{"compound": "hexagonal MoTe2", "system": "B on the Mo site", "method": "r2SCAN+rVV10", "closest boron–tellurium distance, charge state +1 [Å]": 2.24, "off-center distance of the B dopant, charge state +1 [Å]": 0.95, "closest boron–tellurium distance, charge state -2 [Å]": 2.23, "off-center distance of the B dopant, charge state -2 [Å]": 0.89}